At the vdW-DF-cx level, C15 CaIr2 shows a density of states N(E) averaged over approximately EF ± 0.2 eV of 0.993 states/eV per atom.